Simulation summary

Formula & Case & Theory & Remark & Shortest chlorine–molybdenum distance, from the molecule to the surface [angstrom] & Shortest molybdenum–oxygen distance, from the molecule to the surface [angstrom] & Precursor Mo height relative to the top of the undisturbed layer (highest heavy atom) [angstrom] & Bader net charge of the adsorbate [e] \\
\hline
amorphous MoO3 with 4.1 OH per nm² (a model of molybdenum's native oxide) & MoCl5 adsorbed on a full inhibitor layer of ethanol (bound by EtOH + OH* → C2H5O* + H2O; 3.4 per nm²), less one molecule per cell,, 1.46 nm² cell & r2SCAN+rVV10 & one patch of a glass that a learned potential made & 2.50 & 1.82 & 0.6 & -0.28 \\